Computed values

Sc2CI2 [P-3m1, No. 164], -0.5% biaxial strain in the (0001) plane
functional: PET-OMat-S+D3(BJ) (machine-learned potential)
strain energy per atom: 0.626 meV per atom
mean in-plane stress (negative in compression): -0.899 GPa